Calculated properties

Crystal, Symmetry, Case, Method, Remark, Result, expt.
half-Heusler LuPtSb, F-43m, (111) surface, DFT (r2SCAN), may be polar, surface energy σ 1.51 J m-2, -
ScTiPd2, Fm-3m, (331) surface plane, DFT (r2SCAN), -, surface energy σ 1.43 J m-2, -
YScZn2P2O2, R3m, -, hybrid DFT (HSE06), -, atomic volume 15.6 Å³ per atom, -
KNaAl2Te2Se2, C2/c, -, r2SCAN+rVV10, -, mass per unit volume 3.61 g/cm^3; formation energy ΔEcp relative to the most competing phases 20 meV per atom; cohesion energy 3.56 eV atom⁻¹, -
PtAu18Al18S35, P3m1, -, B3LYP, -, computed band gap including spin-orbit coupling 3.01 eV; mass per unit volume 6.03 g/cm^3; formation energy ΔEcp relative to the most competing phases 60 meV per atom, -
Hg3Ti5Br10, P3m1, -, rev-vdW-DF2, -, E_f -0.97 eV atom⁻¹, -
Rb2GaO2F, Pna21, -, "derived from HSE06, and from the study of self-trapping (r2SCAN, with the carrier's self-interaction removed), with any spin-orbit correction", -, computed Eg (incl. any SOC shift) − STH level depth 2.35 eV, -
dibismuth tritelluride (Bi2Te3), P-3m1, -, hybrid DFT (HSE06), -, computed E_gap 1.03 eV, "Bi2Te3 (tetradymite-type, R-3m): band gap = 0.13 eV (300 K)"
lithium gallium disulfide (LiGaS2), I-42d, -, DFT (r2SCAN), no self-trapped carrier was found, stabilisation energy of the self-trapped hole relative to the delocalised hole 0.00 eV, -
Ca12HgPb3Sn4As6Se10, P-3m1, -, r2SCAN+rVV10, -, mass per unit volume 5.24 g/cm^3; formation energy ΔEcp relative to the most competing phases 29 meV per atom; cohesion energy 4.13 eV atom⁻¹; DOS at EF 0.04 per eV per atom, -
Sr2Ni9B6, R-3c, -, DFT (r2SCAN), -, net spin moment 0.00 μ_B/atom, -
HfZrCN, P4/mmm, -, DFT (r2SCAN), -, net spin moment 0.00 μ_B/atom, -
RuOsB2, P-6m2, "(10-10) surface plane, slab: large", DFT (r2SCAN), -, H2O adsorption energy (r2SCAN) -0.72 eV, -
Sr3Sn4Se, I4/mcm, (100) surface plane, r2SCAN+rVV10, perhaps lowered by a distortion, surface energy σ 0.75 J m-2, -
KZnBe3AsTe3, P3m1, (11-20) surface, DFT (r2SCAN), -, surface energy σ 0.36 J m-2, -
Bi3Se2S2, C2/m, (110) surface plane, r2SCAN+rVV10, -, surface energy σ 0.15 J m-2, -
zirconium (Zr), P63/mmc, -, DFT-PBEsol, -, E_f 0.05 eV atom⁻¹, -
Ba2Ag6As5, I4/mmm, (105) surface, DFT (r2SCAN), -, surface energy σ 0.57 J m-2, -
pyrochlore cadmium pyrotantalate, -, -, r2SCAN+U, -, mass per unit volume 8.27 g/cm^3; formation energy ΔEcp relative to the most competing phases -24 meV per atom, -
Sc2AsTe, R-3m, -, DFT (r2SCAN), -, modulus of elasticity in shear 52 GPa; E-modulus 127 GPa, -
Li3Mg2Ni2, R-3m, "(10-11) surface plane, spin polarisation off", DFT (r2SCAN), -, surface energy σ 0.73 J m-2, -
Ge2SeS, Pmc21, -, DFT (r2SCAN), -, atomic volume 23.4 Å³ per atom, -
NaRhSn2, I-42d, -, DFT (r2SCAN), -, mass per unit volume 6.06 g/cm^3; formation energy ΔEcp relative to the most competing phases 340 meV per atom; cohesion energy 3.33 eV atom⁻¹; DOS at EF 0.54 per eV per atom, -
KAgIn2O4, P-3m1, -, hybrid DFT (HSE06), -, computed direct gap Eg^dir 3.14 eV; computed band gap including spin-orbit coupling 2.19 eV, -